In6Al2P7Sb (space group R3m); DFT-HSE06; computed energy separation between the highest filled and lowest empty states: 0.107 eV